Calculated properties

LDA run on Y2CuGa3 in Cm (remark: doubtful: it includes the strain energy of another functional's geometry) finished: formation energy = -0.66 eV/atom
MS0 run on BaPtTe6 in P-1, No. 2 finished: formation energy = -0.50 eV/atom